DFT results

According to DFT-LDA, mercury zinc sulfide (HgZn2S3) (space group P3m1) has an effective mass of electrons of 0.11 m₀.

At the HSE level, potassium palladium selenide (K2Pd3Se4) (space group Fmmm) shows an effective mass of electrons of 0.55 m₀.

According to PBEsol+U, zirconium nickel gallium antimonide (Zr2Ni2GaSb) (space group I-42d) (remark: doubtful: the gap is so narrow that the bands may be inverted) has an effective mass of electrons of 0.31 m₀.

At the GGA-PBEsol level, K3Cl2I (space group P-3m1) shows an effective mass of electrons of 0.40 m₀.

At the r²SCAN level, Rb6Te5Se (space group P31m) shows an effective mass of electrons of 0.27 m₀.

According to r²SCAN+rVV10, a sheet of Nb3TeCl7 (space group P-3m1) (2 layers) (remark: doubtful: the result may have an error that comes from the set-up or the analysis) has an effective mass of electrons of 2.19 m₀.

According to HSE, Sn2GeCl8 (space group P21/c) (remark: doubtful) has an effective mass of electrons of 2.83 m₀.

At the rVV10 level, HfP2O6F2 (space group P-3m1) shows an effective mass of electrons of 0.91 m₀.

According to r²SCAN, ordered Bi2Si0.5Ge0.5O5 (space group Cm) (remark: doubtful) has an effective mass of electrons of 0.57 m₀.

According to rev-vdW-DF2, ordered AlTeCl0.5I0.5 (space group P1) has an effective mass of electrons of 0.34 m₀.

According to MGGAC, Ba2LuInO5 (space group Cm) has an effective mass of electrons of 0.43 m₀.

According to DFT-LDA, indium aluminum selenide (InAlSe3) (space group R3m) has an effective mass of electrons of 0.11 m₀.

According to HSE, ordered Mg0.5Cd0.5S (space group Cm) has an effective mass of electrons of 0.23 m₀.

According to DFT-LDA, CdMg4ZnO6 (space group Cm) has an effective mass of electrons of 0.28 m₀.

According to vdW-DF3-opt1, K6H4ClF (space group C2/m) has an effective mass of electrons of 0.54 m₀.

According to r²SCAN+D3(BJ), AlSe (space group Cmcm) (remark: doubtful) has an effective mass of electrons of 0.47 m₀.